Simulation summary

| formula | system | method | remark | result |
|---|---|---|---|---|
| Co diffusion along the Σ13 (320)[001] symmetric tilt grain boundary in fcc Cu | - | DFT (r2SCAN) | this method missed its lab check | vacancy-mediated migration barrier of substitutional Co on Cu sites along [001], as an Co–vacancy pair 0.57 eV; migration activation energy E_m of interstitial(cy) Co parallel to [001] 0.83 eV |
| Co diffusion along the coincidence interface of Cu(111) with C-terminated 3C-SiC(-1-1-1) | 13:9 surface unit cells, twist angle 13.9°, in-plane strain in SiC of -1.4% and -1.4% | DFT-PBEsol | the same calculation in r2SCAN missed its lab check; an idealized interface | vacancy-mediated migration barrier of substitutional Co on Cu sites along [-101], as an Co–vacancy pair 0.92 eV; vacancy-mediated migration barrier of substitutional Co on Cu sites along [1-21], as an Co–vacancy pair 0.92 eV |